Simulation summary

crystal & space group & system & theory & result \\
\hline
Sn4Pb2Se3Te3 & P2/m & at 2 GPa & DFT (LDA) & volume 27.5 Å³/atom \\
Rb3Nb2S11 & C2/c & - & DSH & calculated smallest direct gap 3.180 eV \\